Simulation summary

Within PBEsol, ScHfZr2N4 (P2/m) is found to have a K0 of 259 GPa.

Within PBEsol, LuGe (Cmcm) (lattice parameters set to YGe values) is found to have a K0 of 65 GPa.

Au2CuSn3 (R-3c) was studied in SevenNet-l3i5 (machine-learned potential), where its K0 equals 75 GPa.

Within HISS, Ta6WPd (I4/mmm) is found to have a K0 of 232 GPa.